DFT results

- Am4AsP3 (Pm-3m): HSE12s total magnetic moment per atom 3.01 μ_B/atom
- MnNbZn4 (F-43m, No. 216): r2SCAN total magnetic moment per atom 0.12 μ_B/atom
- Mn2InN (P63/mmc, No. 194): v2-sregTM (remark: not the ground state) total magnetic moment per atom 0.97 μ_B/atom
- Mn2CoPb (F-43m, No. 216), constrained to the Mn2CoGe lattice: LDA (remark: doubtful) total magnetic moment per atom 0.73 μ_B/atom
- corundum-type V2O3 (R-3c), -0.5% biaxial strain in the (11-20) plane: PBEsol total magnetic moment per atom 0.43 μ_B/atom
- FeRhPt (I4mm), +3.6% shear strain between [001] and [100]: MS-B86bl (remark: not the ground state) total magnetic moment per atom 1.15 μ_B/atom
- Ir12Co2Ni (I4/m, No. 87), (001)-plane biaxial strain: +1.6%, cell clamped out of plane: r2SCAN total magnetic moment per atom 0.42 μ_B/atom
- Zr2FeIr (P4/mmm, No. 123), 120° spin-spiral state: LDA total magnetic moment per atom 0.00 μ_B/atom
- FeRhO4 (I41md, No. 109): r2SCAN total magnetic moment per atom 0.14 μ_B/atom
- Mn4CuPdNi2 (Cmmm, No. 65), 10 GPa: PBEsol total magnetic moment per atom 0.89 μ_B/atom
- Co8NiPt (P3m1, No. 156): rMS-RPBEl total magnetic moment per atom 1.50 μ_B/atom
- Ba2CoOsO6 (Fm-3m, No. 225): BEEF-vdW (remark: not the ground state) total magnetic moment per atom 0.43 μ_B/atom